Relaxed structures from a DFT study of these cases:
- a 2-atom In cluster on bare cubic TaN(100), distorted
- a single In adatom on bare cubic TaN(100), distorted
- a 3-atom In cluster on bare cubic TaN(100), distorted
- a 4-atom In cluster on bare cubic TaN(100), distorted
- a 5-atom In cluster on bare cubic TaN(100), distorted
- a 6-atom In cluster on bare cubic TaN(100), distorted

They can include metastable forms and reference structures, such as a clean host or a free molecule. Learned potentials proposed many of the starting structures, and made any amorphous part.

A slab (In6N48Ta48), relaxed in PBEsol with the first 32 atoms held:
102
Lattice="12.4087 0 0 0 12.4087 0 0 0 23.4" pbc="T T F"
N 0 0 2
N 3.102 0 2
N 6.204 0 2
N 9.307 0 2
Ta 1.551 1.551 2
Ta 4.653 1.551 2
Ta 7.755 1.551 2
Ta 10.858 1.551 2
N 0 3.102 2
N 3.102 3.102 2
N 6.204 3.102 2
N 9.307 3.102 2
Ta 1.551 4.653 2
Ta 4.653 4.653 2
Ta 7.755 4.653 2
Ta 10.858 4.653 2
N 0 6.204 2
N 3.102 6.204 2
N 6.204 6.204 2
N 9.307 6.204 2
Ta 1.551 7.755 2
Ta 4.653 7.755 2
Ta 7.755 7.755 2
Ta 10.858 7.755 2
N 0 9.306 2
N 3.102 9.306 2
N 6.204 9.306 2
N 9.307 9.306 2
Ta 1.551 10.858 2
Ta 4.653 10.858 2
Ta 7.755 10.858 2
Ta 10.858 10.858 2
Ta 0.152 0.006 4.132
N 4.651 1.379 4.113
N 10.858 1.385 4.096
N 1.542 1.719 4.116
N 7.747 1.72 4.09
Ta 6.043 3.099 4.13
Ta 12.242 3.104 4.131
N 1.544 4.481 4.113
N 7.743 4.484 4.111
N 4.651 4.815 4.119
N 10.858 4.827 4.099
N 4.65 7.59 4.115
N 10.858 7.587 4.115
N 1.542 7.922 4.118
N 7.746 7.924 4.116
Ta 6.046 9.308 4.147
Ta 12.256 9.31 4.143
N 1.536 10.693 4.117
N 7.741 10.689 4.093
N 4.66 11.03 4.111
N 10.861 11.025 4.108
Ta 2.975 0.004 4.229
Ta 6.356 0.008 4.167
Ta 9.168 0.003 4.194
Ta 3.223 3.098 4.211
Ta 9.441 3.101 4.167
Ta 0.144 6.192 4.164
Ta 2.986 6.193 4.214
Ta 6.345 6.2 4.158
Ta 9.181 6.191 4.22
Ta 3.216 9.317 4.195
Ta 9.423 9.322 4.206
Ta 4.6 1.526 6.247
Ta 1.611 7.709 6.213
Ta 4.586 7.742 6.209
Ta 7.794 7.741 6.204
Ta 10.805 7.767 6.196
Ta 10.822 10.749 6.249
Ta 4.611 10.825 6.2
N 12.378 0.014 6.274
Ta 1.668 1.477 6.271
Ta 7.757 1.454 6.276
Ta 10.791 1.617 6.297
N 0.006 3.101 6.275
N 6.213 3.123 6.269
Ta 1.612 4.725 6.268
Ta 4.572 4.684 6.257
Ta 10.781 4.686 6.257
Ta 7.815 4.754 6.274
Ta 1.639 10.906 6.279
Ta 7.816 10.904 6.28
N 9.232 3.106 6.363
N 6.194 6.239 6.437
N 12.4 6.229 6.43
N 0.02 9.275 6.386
N 6.189 9.294 6.415
N 6.172 12.357 6.403
N 9.387 12.395 6.396
N 3.092 3.103 6.494
N 9.328 6.265 6.601
N 3.085 9.296 6.58
N 9.277 9.277 6.562
N 3.176 12.383 6.619
N 3.118 6.223 6.673
In 6.078 3.018 8.656
In 0.317 3.261 8.689
In 0.157 12.184 8.682
In 9.105 3.329 8.806
In 8.989 12.256 8.826
In 10.904 1.573 10.334

A slab (In6N48Ta48), relaxed in PBEsol with the first 32 atoms held:
102
Lattice="12.4087 0 0 0 12.4087 0 0 0 23.4" pbc="T T F"
N 0 0 2
N 3.102 0 2
N 6.204 0 2
N 9.307 0 2
Ta 1.551 1.551 2
Ta 4.653 1.551 2
Ta 7.755 1.551 2
Ta 10.858 1.551 2
N 0 3.102 2
N 3.102 3.102 2
N 6.204 3.102 2
N 9.307 3.102 2
Ta 1.551 4.653 2
Ta 4.653 4.653 2
Ta 7.755 4.653 2
Ta 10.858 4.653 2
N 0 6.204 2
N 3.102 6.204 2
N 6.204 6.204 2
N 9.307 6.204 2
Ta 1.551 7.755 2
Ta 4.653 7.755 2
Ta 7.755 7.755 2
Ta 10.858 7.755 2
N 0 9.306 2
N 3.102 9.306 2
N 6.204 9.306 2
N 9.307 9.306 2
Ta 1.551 10.858 2
Ta 4.653 10.858 2
Ta 7.755 10.858 2
Ta 10.858 10.858 2
Ta 2.952 0.007 4.145
Ta 9.15 0.004 4.148
N 4.646 1.387 4.127
N 10.844 1.378 4.103
N 1.56 1.719 4.11
N 7.768 1.723 4.12
Ta 3.261 3.106 4.123
Ta 9.477 3.108 4.131
N 1.56 4.483 4.101
N 7.764 4.486 4.115
N 4.645 4.82 4.115
N 10.849 4.823 4.101
Ta 2.933 6.198 4.131
Ta 9.148 6.2 4.123
N 4.641 7.583 4.12
N 10.849 7.587 4.11
N 1.565 7.928 4.103
N 7.762 7.92 4.126
Ta 3.259 9.302 4.148
Ta 9.457 9.299 4.145
N 1.554 10.693 4.122
N 7.76 10.69 4.117
N 4.649 11.025 4.117
N 10.855 11.022 4.122
Ta 0.115 0.013 4.227
Ta 6.317 0.015 4.213
Ta 6.09 3.102 4.233
Ta 12.275 3.108 4.17
Ta 0.134 6.198 4.17
Ta 6.319 6.204 4.232
Ta 6.091 9.291 4.213
Ta 12.293 9.293 4.227
Ta 1.511 1.436 6.25
Ta 4.756 4.603 6.245
Ta 7.652 4.703 6.244
Ta 10.898 7.87 6.249
Ta 4.723 10.843 6.21
Ta 10.916 10.847 6.206
Ta 1.494 10.868 6.206
Ta 7.685 10.872 6.209
Ta 7.695 1.483 6.255
Ta 4.751 1.562 6.266
Ta 10.947 1.552 6.254
N 3.092 3.099 6.265
N 9.304 3.094 6.282
Ta 10.951 4.59 6.292
Ta 1.458 4.715 6.292
N 3.105 6.213 6.283
N 9.317 6.207 6.265
Ta 7.658 7.744 6.265
Ta 1.462 7.754 6.254
Ta 4.714 7.823 6.255
N 0.074 3.057 6.397
N 12.335 6.249 6.396
N 3.105 9.33 6.401
N 9.29 9.342 6.402
N 3.119 12.373 6.402
N 9.304 12.385 6.401
N 6.261 3.085 6.565
N 6.148 6.221 6.564
N 0.024 9.345 6.609
N 6.225 9.323 6.648
N 6.184 12.391 6.647
N 12.386 12.369 6.609
In 9.243 3.024 8.717
In 3.134 3.067 8.682
In 9.277 6.243 8.684
In 3.169 6.287 8.718
In 0.017 3.113 8.912
In 12.395 6.186 8.909

A slab (In6N48Ta48), relaxed in PBEsol with the first 32 atoms held:
102
Lattice="12.4087 0 0 0 12.4087 0 0 0 23.4" pbc="T T F"
N 0 0 2
N 3.102 0 2
N 6.204 0 2
N 9.307 0 2
Ta 1.551 1.551 2
Ta 4.653 1.551 2
Ta 7.755 1.551 2
Ta 10.858 1.551 2
N 0 3.102 2
N 3.102 3.102 2
N 6.204 3.102 2
N 9.307 3.102 2
Ta 1.551 4.653 2
Ta 4.653 4.653 2
Ta 7.755 4.653 2
Ta 10.858 4.653 2
N 0 6.204 2
N 3.102 6.204 2
N 6.204 6.204 2
N 9.307 6.204 2
Ta 1.551 7.755 2
Ta 4.653 7.755 2
Ta 7.755 7.755 2
Ta 10.858 7.755 2
N 0 9.306 2
N 3.102 9.306 2
N 6.204 9.306 2
N 9.307 9.306 2
Ta 1.551 10.858 2
Ta 4.653 10.858 2
Ta 7.755 10.858 2
Ta 10.858 10.858 2
Ta 9.16 0.006 4.135
N 4.654 1.378 4.114
N 10.865 1.382 4.087
N 1.54 1.72 4.094
N 7.769 1.716 4.123
Ta 9.469 3.099 4.13
N 1.56 4.484 4.101
N 7.762 4.481 4.111
N 4.644 4.809 4.114
N 10.857 4.835 4.099
N 4.659 7.59 4.121
N 10.866 7.587 4.117
N 1.561 7.925 4.117
N 7.768 7.92 4.122
Ta 3.267 9.31 4.148
Ta 9.475 9.307 4.118
N 1.576 10.681 4.089
N 7.782 10.698 4.129
N 4.642 11.036 4.109
N 10.861 11.022 4.106
Ta 2.946 0.005 4.183
Ta 6.34 0 4.219
Ta 3.245 3.092 4.152
Ta 6.093 3.095 4.198
Ta 12.252 3.105 4.163
Ta 0.125 6.196 4.237
Ta 2.956 6.204 4.163
Ta 6.328 6.199 4.212
Ta 9.16 6.201 4.168
Ta 6.097 9.32 4.187
Ta 12.287 9.32 4.214
Ta 0.141 12.395 4.178
Ta 1.601 1.492 6.247
Ta 4.682 1.533 6.196
Ta 4.72 4.678 6.206
Ta 1.547 7.728 6.206
Ta 4.712 7.707 6.207
Ta 4.679 10.851 6.195
N 9.338 0.002 6.274
Ta 7.63 1.456 6.267
Ta 10.901 1.667 6.29
N 0.069 3.108 6.342
N 9.263 3.091 6.269
Ta 1.516 4.714 6.266
Ta 7.692 4.725 6.27
Ta 10.933 4.695 6.253
Ta 7.67 7.673 6.263
Ta 10.952 7.801 6.252
N 9.262 9.314 6.251
Ta 10.944 10.746 6.278
Ta 1.501 10.902 6.273
Ta 7.635 10.927 6.282
N 12.353 0.037 6.356
N 3.142 3.113 6.401
N 9.317 6.231 6.383
N 3.131 9.287 6.418
N 6.191 3.091 6.512
N 3.112 6.203 6.497
N 0.103 9.274 6.519
N 6.183 9.294 6.514
N 3.13 12.388 6.471
N 12.407 6.249 6.588
N 6.1 12.401 6.618
N 6.171 6.197 6.687
In 9.281 9.087 8.64
In 9.2 3.551 8.676
In 9.189 12.142 8.701
In 0.344 3.262 8.768
In 0.23 12.235 8.777
In 10.749 1.633 10.252

A slab (In6N48Ta48, net moment 0.9 μB), relaxed in r2SCAN+rVV10 with the first 32 atoms held:
102
Lattice="12.4087 0 0 0 12.4087 0 0 0 23.4" pbc="T T F"
N 0 0 2
N 3.102 0 2
N 6.204 0 2
N 9.307 0 2
Ta 1.551 1.551 2
Ta 4.653 1.551 2
Ta 7.755 1.551 2
Ta 10.858 1.551 2
N 0 3.102 2
N 3.102 3.102 2
N 6.204 3.102 2
N 9.307 3.102 2
Ta 1.551 4.653 2
Ta 4.653 4.653 2
Ta 7.755 4.653 2
Ta 10.858 4.653 2
N 0 6.204 2
N 3.102 6.204 2
N 6.204 6.204 2
N 9.307 6.204 2
Ta 1.551 7.755 2
Ta 4.653 7.755 2
Ta 7.755 7.755 2
Ta 10.858 7.755 2
N 0 9.306 2
N 3.102 9.306 2
N 6.204 9.306 2
N 9.307 9.306 2
Ta 1.551 10.858 2
Ta 4.653 10.858 2
Ta 7.755 10.858 2
Ta 10.858 10.858 2
N 4.64 1.381 4.131
N 10.843 1.369 4.093
N 7.781 1.72 4.141
N 1.553 1.751 4.083
Ta 3.297 3.111 4.115
Ta 9.484 3.112 4.125
N 1.576 4.473 4.108
N 7.77 4.487 4.137
N 4.641 4.839 4.116
N 10.849 4.844 4.119
Ta 2.901 6.205 4.145
Ta 9.154 6.205 4.114
N 4.645 7.556 4.122
N 10.853 7.606 4.12
N 1.601 7.947 4.118
N 7.764 7.929 4.147
Ta 3.317 9.303 4.148
Ta 9.458 9.316 4.122
N 1.603 10.688 4.132
N 4.633 11.049 4.109
N 10.868 11.03 4.139
Ta 9.148 12.395 4.125
Ta 0.137 0.015 4.245
Ta 2.918 0.023 4.162
Ta 6.076 3.103 4.243
Ta 12.259 3.12 4.195
Ta 0.155 6.21 4.172
Ta 6.073 9.292 4.227
Ta 12.331 9.308 4.248
N 7.746 10.682 4.155
Ta 6.307 0.017 4.255
Ta 6.329 6.204 4.289
Ta 1.564 1.425 6.235
N 9.355 6.223 6.25
Ta 1.459 10.793 6.234
Ta 10.967 10.8 6.24
Ta 4.755 10.901 6.224
Ta 7.67 10.923 6.243
Ta 7.664 1.427 6.293
Ta 4.79 1.496 6.292
Ta 10.957 1.649 6.276
N 3.117 3.092 6.254
N 9.288 3.102 6.267
Ta 4.776 4.603 6.253
Ta 10.986 4.566 6.335
Ta 1.411 4.682 6.324
Ta 7.658 4.756 6.273
N 3.065 6.217 6.28
Ta 7.64 7.662 6.303
Ta 4.71 7.791 6.263
Ta 1.421 7.863 6.273
Ta 10.948 7.925 6.273
N 0.12 3.025 6.441
N 12.354 6.278 6.409
N 3.127 9.331 6.393
N 9.294 9.345 6.36
N 3.115 12.349 6.409
N 9.321 12.388 6.354
N 6.279 3.082 6.556
N 6.24 9.307 6.612
N 12.382 12.401 6.582
N 6.1 6.208 6.65
N 6.19 12.375 6.84
N 0.012 9.362 6.87
In 3.153 3.039 8.667
In 9.231 2.988 8.707
In 9.296 6.23 8.667
In 3.148 6.274 8.707
In 0.029 3.067 8.978
In 12.388 6.119 8.95

A slab (In6N48Ta48), relaxed in RPBE with the first 32 atoms held:
102
Lattice="12.4087 0 0 0 12.4087 0 0 0 23.4" pbc="T T F"
N 0 0 2
N 3.102 0 2
N 6.204 0 2
N 9.307 0 2
Ta 1.551 1.551 2
Ta 4.653 1.551 2
Ta 7.755 1.551 2
Ta 10.858 1.551 2
N 0 3.102 2
N 3.102 3.102 2
N 6.204 3.102 2
N 9.307 3.102 2
Ta 1.551 4.653 2
Ta 4.653 4.653 2
Ta 7.755 4.653 2
Ta 10.858 4.653 2
N 0 6.204 2
N 3.102 6.204 2
N 6.204 6.204 2
N 9.307 6.204 2
Ta 1.551 7.755 2
Ta 4.653 7.755 2
Ta 7.755 7.755 2
Ta 10.858 7.755 2
N 0 9.306 2
N 3.102 9.306 2
N 6.204 9.306 2
N 9.307 9.306 2
Ta 1.551 10.858 2
Ta 4.653 10.858 2
Ta 7.755 10.858 2
Ta 10.858 10.858 2
N 10.847 1.384 4.14
N 1.552 1.726 4.148
N 1.558 4.484 4.145
N 10.858 4.818 4.149
Ta 2.945 0.013 4.198
N 4.639 1.397 4.173
N 7.775 1.707 4.179
Ta 3.26 3.106 4.165
Ta 9.459 3.109 4.171
N 7.761 4.502 4.165
N 4.651 4.813 4.164
Ta 0.132 6.204 4.237
Ta 2.937 6.195 4.184
Ta 9.173 6.202 4.166
N 4.647 7.576 4.164
N 10.855 7.605 4.167
N 1.583 7.925 4.154
N 7.759 7.904 4.187
Ta 3.276 9.299 4.195
Ta 9.438 9.303 4.182
N 1.571 10.696 4.172
N 7.753 10.7 4.178
N 4.638 11.024 4.166
N 10.865 11.007 4.178
Ta 9.17 12.406 4.187
Ta 0.117 0.014 4.299
Ta 6.291 0.015 4.284
Ta 6.096 3.099 4.301
Ta 12.283 3.108 4.262
Ta 6.309 6.204 4.339
Ta 6.095 9.292 4.271
Ta 12.322 9.294 4.298
Ta 1.524 1.467 6.346
Ta 1.48 10.829 6.309
Ta 10.934 10.815 6.313
Ta 4.742 10.89 6.317
Ta 7.667 10.906 6.323
Ta 4.761 1.503 6.371
Ta 7.671 1.451 6.373
Ta 10.939 1.599 6.368
N 3.119 3.096 6.361
N 9.283 3.093 6.372
Ta 4.755 4.634 6.351
Ta 10.943 4.572 6.43
Ta 1.463 4.69 6.421
Ta 7.672 4.724 6.356
N 3.085 6.219 6.388
N 9.335 6.216 6.363
Ta 7.659 7.719 6.382
Ta 1.46 7.811 6.359
Ta 4.713 7.793 6.356
Ta 10.933 7.878 6.362
N 12.36 6.245 6.531
N 3.125 9.335 6.497
N 9.284 9.337 6.477
N 3.103 12.367 6.514
N 9.317 12.384 6.478
N 0.081 3.06 6.565
N 6.248 3.087 6.674
N 12.388 12.385 6.721
N 6.151 6.217 6.76
N 6.223 9.317 6.779
N 0.02 9.352 6.879
N 6.192 12.385 6.944
In 3.206 3.025 8.938
In 9.235 6.277 8.949
In 9.159 2.969 8.974
In 3.236 6.326 8.986
In 12.402 3.031 9.215
In 0.015 6.196 9.193

A slab (In6N48Ta48, net moment 0.9 μB), relaxed in r2SCAN+rVV10 with the first 32 atoms held:
102
Lattice="12.4087 0 0 0 12.4087 0 0 0 23.4" pbc="T T F"
N 0 0 2
N 3.102 0 2
N 6.204 0 2
N 9.307 0 2
Ta 1.551 1.551 2
Ta 4.653 1.551 2
Ta 7.755 1.551 2
Ta 10.858 1.551 2
N 0 3.102 2
N 3.102 3.102 2
N 6.204 3.102 2
N 9.307 3.102 2
Ta 1.551 4.653 2
Ta 4.653 4.653 2
Ta 7.755 4.653 2
Ta 10.858 4.653 2
N 0 6.204 2
N 3.102 6.204 2
N 6.204 6.204 2
N 9.307 6.204 2
Ta 1.551 7.755 2
Ta 4.653 7.755 2
Ta 7.755 7.755 2
Ta 10.858 7.755 2
N 0 9.306 2
N 3.102 9.306 2
N 6.204 9.306 2
N 9.307 9.306 2
Ta 1.551 10.858 2
Ta 4.653 10.858 2
Ta 7.755 10.858 2
Ta 10.858 10.858 2
Ta 9.158 -0.001 4.126
N 4.664 1.356 4.119
N 10.869 1.37 4.097
N 1.528 1.732 4.086
N 7.77 1.716 4.132
Ta 3.276 3.073 4.147
Ta 9.482 3.095 4.125
N 1.576 4.458 4.102
N 7.767 4.471 4.127
N 4.619 4.807 4.131
N 10.849 4.846 4.097
Ta 9.142 6.201 4.132
N 4.649 7.565 4.122
N 10.871 7.58 4.134
N 1.572 7.938 4.144
N 7.761 7.921 4.139
Ta 3.31 9.301 4.143
Ta 9.484 9.297 4.103
N 1.604 10.664 4.087
N 7.786 10.684 4.139
N 4.633 11.046 4.131
N 10.861 11.016 4.115
Ta 2.928 0.011 4.187
Ta 6.082 3.094 4.222
Ta 12.233 3.107 4.193
Ta 2.922 6.2 4.153
Ta 6.088 9.313 4.206
Ta 0.156 12.386 4.204
Ta 0.133 6.194 4.268
Ta 6.316 6.187 4.257
Ta 12.301 9.319 4.275
Ta 6.341 12.398 4.255
Ta 1.619 1.48 6.247
Ta 4.718 1.521 6.21
Ta 4.757 4.682 6.234
Ta 1.545 7.731 6.226
Ta 4.748 7.689 6.221
N 9.254 9.314 6.236
Ta 4.697 10.861 6.216
N 9.331 0.001 6.274
Ta 7.624 1.425 6.273
Ta 10.912 1.717 6.333
N 9.251 3.08 6.264
Ta 1.474 4.716 6.276
Ta 7.668 4.739 6.298
Ta 10.975 4.66 6.283
N 9.32 6.228 6.312
Ta 7.65 7.639 6.287
Ta 10.978 7.862 6.288
Ta 10.963 10.728 6.314
Ta 1.461 10.893 6.301
Ta 7.619 10.931 6.298
N 12.333 0.055 6.381
N 0.118 3.082 6.381
N 3.153 3.106 6.373
N 3.144 9.282 6.391
N 3.107 6.194 6.466
N 6.194 9.288 6.544
N 3.13 12.374 6.464
N 6.212 3.08 6.55
N 12.383 6.272 6.611
N 0.141 9.269 6.622
N 6.097 12.393 6.725
N 6.163 6.193 6.812
In 9.262 8.995 8.63
In 9.283 3.736 8.692
In 9.299 11.99 8.728
In 0.318 3.281 8.822
In 0.271 12.318 8.811
In 10.618 1.647 10.184

A slab (In6N48Ta48, net moment 0.4 μB), relaxed in RPBE with the first 32 atoms held:
102
Lattice="12.4087 0 0 0 12.4087 0 0 0 23.4" pbc="T T F"
N 0 0 2
N 3.102 0 2
N 6.204 0 2
N 9.307 0 2
Ta 1.551 1.551 2
Ta 4.653 1.551 2
Ta 7.755 1.551 2
Ta 10.858 1.551 2
N 0 3.102 2
N 3.102 3.102 2
N 6.204 3.102 2
N 9.307 3.102 2
Ta 1.551 4.653 2
Ta 4.653 4.653 2
Ta 7.755 4.653 2
Ta 10.858 4.653 2
N 0 6.204 2
N 3.102 6.204 2
N 6.204 6.204 2
N 9.307 6.204 2
Ta 1.551 7.755 2
Ta 4.653 7.755 2
Ta 7.755 7.755 2
Ta 10.858 7.755 2
N 0 9.306 2
N 3.102 9.306 2
N 6.204 9.306 2
N 9.307 9.306 2
Ta 1.551 10.858 2
Ta 4.653 10.858 2
Ta 7.755 10.858 2
Ta 10.858 10.858 2
N 10.864 1.389 4.139
N 1.543 1.719 4.136
N 1.568 10.685 4.124
Ta 2.939 0.004 4.229
N 4.649 1.385 4.165
N 7.773 1.701 4.179
Ta 3.249 3.098 4.187
Ta 9.458 3.103 4.167
N 1.556 4.488 4.153
N 7.768 4.495 4.177
N 4.638 4.804 4.161
N 10.857 4.825 4.15
Ta 2.954 6.204 4.206
Ta 9.169 6.202 4.202
N 4.648 7.597 4.176
N 10.862 7.601 4.171
N 1.553 7.924 4.168
N 7.765 7.91 4.182
Ta 3.261 9.308 4.187
Ta 9.45 9.311 4.161
N 7.77 10.707 4.187
N 4.639 11.031 4.154
N 10.86 11.015 4.158
Ta 9.168 12.405 4.17
Ta 6.322 -0.001 4.308
Ta 6.107 3.098 4.26
Ta 12.272 3.11 4.26
Ta 0.115 6.195 4.323
Ta 6.3 6.199 4.288
Ta 6.099 9.314 4.253
Ta 12.293 9.327 4.314
Ta 0.131 12.399 4.268
Ta 4.692 1.513 6.293
Ta 4.737 4.712 6.312
Ta 1.527 7.729 6.307
Ta 4.728 7.677 6.32
Ta 4.692 10.871 6.29
N 9.333 0.004 6.362
Ta 7.625 1.449 6.384
Ta 1.551 1.504 6.359
Ta 10.929 1.652 6.382
N 9.272 3.091 6.35
Ta 1.505 4.709 6.385
Ta 7.665 4.735 6.39
Ta 10.931 4.671 6.36
Ta 7.645 7.655 6.372
Ta 10.948 7.807 6.361
N 9.257 9.309 6.35
Ta 10.932 10.755 6.393
Ta 1.478 10.893 6.404
Ta 7.636 10.942 6.399
N 12.351 0.023 6.545
N 0.07 3.118 6.541
N 3.143 3.11 6.46
N 9.311 6.219 6.468
N 3.133 9.29 6.482
N 6.184 3.093 6.629
N 3.1 6.206 6.609
N 6.184 9.295 6.637
N 3.103 12.397 6.569
N 0.091 9.274 6.706
N 12.393 6.238 6.762
N 6.099 12.402 6.849
N 6.169 6.199 6.971
In 9.171 3.457 8.921
In 9.274 9.101 8.898
In 9.185 12.236 8.962
In 0.457 3.288 9.101
In 0.315 12.182 9.093
In 10.819 1.619 10.839
